Simulation summary

PBE predicts that ZrScRu6C2 (P4/mmm) ((1,1) superlattice) has a heat of formation of -0.3 eV atom⁻¹. MACE-MPA-0 (machine-learned potential) gives InAlSb2 (P3m1) a volume per atom of 33 Å³ per atom. AM05 gives RbAu3PBr (P3m1) a volume per atom of 28 Å³ per atom. HSE06 predicts that a freestanding sheet of InGaSe2 (two monolayers in the same orientation, selenium above indium) (remark: doubtful) has an IP of 6.1 eV. PET-MAD-S 1.6 (machine-learned potential) predicts that Hf3ZrSiCN2 (Pm) ((1,1) superlattice) has a volume per atom of 14 Å³ per atom. PET-MAD-S 1.6 (machine-learned potential) gives CdHgSSe (P222) ((2,2) superlattice) a VRH shear modulus G of 13.88 GPa, a Young's modulus (Voigt–Reuss–Hill average) of 38.23 GPa, a ν_VRH of 0.377, a polycrystalline P-wave velocity of 3.315 km/s, a S-wave velocity of the polycrystalline material of 1.473 km/s and a Debye temperature from elastic constants of 163.9 K. PBE+D3(BJ) predicts that a sheet of ZrSeTe (two layers, parallel, Se over Te) has a unit-cell edge length a of 3.820 Å, a mean distance to the closest neighbouring atom of 2.753 Å, a thickness d from the bottommost to the topmost atom of 10.43 Å and a center-to-center interlayer distance of 7.015 Å. PBEsol predicts that VGeO4 (Cmmm) ((1,1) superlattice) (remark: doubtful) has an average DOS within approximately ±0.4 eV of the Fermi level of 0.395 states/eV per atom and a spin polarisation in the vicinity of the Fermi level of 80.29 %. rev-vdW-DF2 gives In3GaTe2SeS (P3m1) ((1,1) superlattice) a volume per atom of 31 Å³ per atom. r2SCAN+D3(BJ) gives a freestanding sheet of ScSbTe3 (two monolayers in the same orientation, tellurium above antimony) an interlayer binding energy of the bilayer of 0.296 J/m2. PBEsol predicts that AgSn (R-3m) has an average DOS within approximately ±0.4 eV of the Fermi level of 0.324 states/eV per atom. PET-OMat-S (machine-learned potential) gives Cd2SeTe (P-4m2) a volume per atom of 33 Å³ per atom. HSE06@PBE gives a freestanding sheet of InGaSeTe (two monolayers in the same orientation, selenium above tellurium) a calculated band gap Eg of 0.7 eV. r2SCAN+D3(BJ) predicts that a freestanding sheet of In2Te3 (indium sesquitelluride) (double layer, interlayer rotation 180°, Te–Te eclipsed across the interface) has a work function Φ of 5.6 eV. PBE gives PdIrCo4Pt2 (P2/c) ((2,2) superlattice) an average DOS within approximately ±0.4 eV of the Fermi level of 1.136 states/eV per atom, a spin polarisation in the vicinity of the Fermi level of -53.07 % and a largest local spin magnetic moment μ_spin of 1.860 μB. PBEsol gives HgZnSeTe (P3m1) a heat of formation of -0.3 eV atom⁻¹. PBEsol predicts that WS2 (P63/mmc) has a calculated band gap Eg of 0.8 eV. Experiment gives it a band gap of 1.35 eV (indirect). PBE predicts that a freestanding sheet of SnBiSbS4 (parallel bilayer, S-on-S stacking) (remark: doubtful) has an IP of 5.8 eV. PBE+D3(BJ) predicts that Re2Mo2S2Se5Te (P3m1) ((4,4) superlattice) has a crystallographic density Dx of 8.291 g/cm3, a mean distance to the closest neighbouring atom of 2.497 Å, a unit-cell edge length a of 3.246 Å, a cell length c of 50.52 Å, an average distance d_avg from Mo to the 6 nearest atoms of 2.516 Å and an average distance d_avg from Re to the 6 nearest atoms of 2.523 Å. r2SCAN predicts that SrLaPd4Ge4 (Pmmn) ((2,2) superlattice) has a volume per atom of 20 Å³ per atom. revPBE gives cubic gallium monophosphide a hole effective mass mh* harmonically averaged over directions of 0.221 m₀. Experiment gives it a hole mass of 0.6 m_e (cubic). PBEsol gives Pb2SeTe (R-3m) a crystallographic density Dx of 8.365 g/cm3, a mean distance to the closest neighbouring atom of 3.102 Å, a unit-cell edge length a of 4.434 Å, a cell length c of 21.72 Å and an average distance d_avg from Pb to the 6 nearest atoms of 3.137 Å. r2SCAN gives TiW2VC2 (Pm) a volume per atom of 12 Å³ per atom. PBE predicts that In2GaAlSb2As2 (P1) ((2,2) superlattice) has a heat of formation of -0.2 eV atom⁻¹. LDA gives orthorhombic silicon(IV) sulfide (Ibam) a heat of formation of -0.7 eV atom⁻¹. Experiment gives it a formation enthalpy of -250.6 kJ/mol (298 K). LDA predicts that a sheet of SbGaSe2Te (remark: doubtful: it includes the strain energy of another functional's geometry) has a heat of formation of -0.2 eV atom⁻¹. LDA gives Ge2SSe (Pmc2_1) a volume per atom of 21 Å³ per atom. MACE-MPA-0+D3(BJ) (machine-learned potential) predicts that a freestanding sheet of MoSTe (bilayer, 180° twist, S above a hollow site) has an interlayer binding energy of the bilayer of 0.467 J/m2. PBE gives HfZrCN (P3m1) ((3,3) superlattice) a crystallographic density Dx of 9.879 g/cm3, a mean distance to the closest neighbouring atom of 2.282 Å, a unit-cell edge length a of 3.225 Å, a cell length c of 16.56 Å, an average distance d_avg from N to the 6 nearest atoms of 2.330 Å and an average distance d_avg from C to the 6 nearest atoms of 2.307 Å. PET-MAD-S 1.6 (machine-learned potential) gives Ta2SnSiC4 (P3m1) ((3,3) superlattice) a heat of formation of 0.2 eV atom⁻¹. MACE-MPA-0 (machine-learned potential) gives NiPdGe2 (Pmn2_1) ((2,2) superlattice) a VRH shear modulus G of 41.08 GPa and a Young's modulus (Voigt–Reuss–Hill average) of 110.2 GPa. LDA gives VSnS4 (P2/m) a magnetic moment per atom of 0.1 μB per atom.